Simulation summary

copper magnesium oxide (CuMg3O4) (Cmmm)
functional: r²SCAN
magnetic moment: 0.00 Bohr magnetons per atom

As3P (R-3m)
functional: r²SCAN
magnetic moment: 0.00 Bohr magnetons per atom

K3AgO (Pm-3m)
functional: r2SCAN+rVV10
magnetic moment: 0.00 Bohr magnetons per atom

RbBr3 (Pnma)
functional: r²SCAN
magnetic moment: 0.00 Bohr magnetons per atom

MgCd (Pmma)
functional: r²SCAN
magnetic moment: 0.00 Bohr magnetons per atom

Zr-Nb-Ga compound Zr3NbGa2 (P-3m1)
functional: r²SCAN
magnetic moment: 0.00 Bohr magnetons per atom

TaW3N (P4/nmm)
functional: r²SCAN
magnetic moment: 0.00 Bohr magnetons per atom

WO3N (I4mm)
functional: r2SCAN+D4
magnetic moment: 0.00 Bohr magnetons per atom

potassium niobium oxide (KNb2O5) (I-4m2)
functional: PBEsol
magnetic moment: 0.00 Bohr magnetons per atom

TlSbSe2 (R-3m)
functional: r2SCAN+rVV10
magnetic moment: 0.00 Bohr magnetons per atom

scandium uranium oxide (Sc2UO6) (P-31m)
functional: r²SCAN
magnetic moment: 0.00 Bohr magnetons per atom

thorium phosphide (ThP3) (P63/mmc)
functional: r²SCAN
magnetic moment: 0.00 Bohr magnetons per atom

chalcopyrite NaPN2
functional: r2SCAN+rVV10
magnetic moment: 0.00 Bohr magnetons per atom

Cs2NaPbBr2Cl4 (I4/mmm)
functional: r²SCAN
magnetic moment: 0.00 Bohr magnetons per atom

Na-Ca-Hg compound Na2CaHg (Pmmn)
functional: r2SCAN+rVV10
magnetic moment: 0.00 Bohr magnetons per atom

barium nickel germanide (Ba7NiGe) (P-6m2)
functional: r²SCAN
magnetic moment: 0.15 Bohr magnetons per atom